First-principles data

Q: What does HSE06 on r2SCAN+rVV10 geometries give for a substrate-free ZrO2 film with a thickness of 6 cation layers, cut parallel to the (001) plane of the polar Pca21 crystal (polar c axis, 2 NH3 adsorbed on each surface per 27 Å² cell, surfaces labeled by the as-cut polarization) (remark: not checked against measurements; the film left that phase as it relaxed, and what it became depends on the search; rough, as the bare film leaves this phase)?
A: The energy of adsorption on the initially bare film, per NH3 (negative when energetically favoured) is -0.700 eV.